Calculated properties

PBE gives intermetallic Th3Sn2 (P4/mbm, No. 127) a heat of formation of -0.53 eV per atom. r2SCAN+rVV10 predicts that lead thorium iodide (PbThI6) (P-31c, No. 163) has an average volume per atom of 45.5 A^3/atom. r2SCAN+rVV10 gives barium tin hydride (BaSn2H) (P3m1, No. 156) a ρ of 5.71 g/cm³, an E_hull (compound itself excluded from the hull) of 106 meV per atom, a cohesion energy of 3.31 eV per atom and a density of states at the Fermi energy of 0.39 per eV per atom. r²SCAN predicts that yttrium magnesium hydride (Y4Mg4H) (P4/mmm, No. 123) has a heat of formation of -0.17 eV per atom. r²SCAN predicts that Tb5Al4C6H2 (R-3m) (remark: 4f levels left out) has a calculated band gap Eg of 0.00 eV. PBE predicts that the (110) surface of B2 ScRu (Pm-3m) has a work function of 4.10 eV. r²SCAN gives cubic Laves phase Ir2Sr (without spin polarization) a heat of formation of -0.32 eV per atom. PBE with saddles gives Ag–1% Zr with a grain size of 200 nm and Σ5(310) grain boundaries an activation energy for Ag diffusion at the annealed coverage of 0.772 eV and an energy of segregation of -0.448 eV. PBE gives Pt3In2 (P63/mmc) a net magnetization of 0.00 μ_B/atom. r2SCAN+rVV10 predicts that sodium hexachlorohafnate (C2/m, No. 12) has a ρ of 3.21 g/cm³, an E_hull (compound itself excluded from the hull) of 216 meV per atom and a cohesion energy of 3.85 eV per atom. r2SCAN+rVV10 gives CdSnCl6 (P312) a heat of formation of -1.25 eV per atom. PBEsol gives B-type CoSi2/Si (3/3 Ge in plane 1, doping 3 × 10²⁰ cm⁻³) a W_sep of 2.69 J/m².